Compound, Theory, Remark, Result
"Mo/1T-SnS₂ monolayer with one upper-face S monovacancy (one Mo atom, no substrate)", rev-vdW-DF2 on r²SCAN+rVV10 geometries, the same calculation in r2SCAN+rVV10 missed its lab check; may not be converged, ETS for penetration vs. adatom on the pristine sheet 0.72 eV
"one In atom on free-standing monolayer 1H-WSe2 with two Se vacancies, one in each face and as close as they can be", rev-vdW-DF2 on r²SCAN+rVV10 geometries, the same calculation in r2SCAN+rVV10 missed its lab check, "ΔE at the most stable site, relative to an adatom on the defect-free sheet -1.15 eV"